First-principles data

Task: estimate the LAK on r2SCAN geometries result for MgZnO2 (Pmc21) with Ta on 6.25% of the Zn sites (1.3×10²¹ cm⁻³) (ordered alloy, periodic array of neutral dopants, at the undoped r2SCAN lattice, site symmetry m, no spin-orbit coupling) (remark: not checked against measurements; another form is close in energy, and other methods may prefer it; its carriers are neither clearly free nor bound).
Answer: mean energy of the second-lowest Ta d level in the conduction band above the valence band edge 5.37 eV, E − E_V at the bottom of the second-lowest Ta d conduction-band level 5.25 eV, second-lowest Ta d CB-level top, E − E_VBM 5.56 eV, filling of the second-lowest Ta d level in the conduction band 0.0 % and localisation on Ta of the next-to-lowest Ta d level in the conduction band 58 %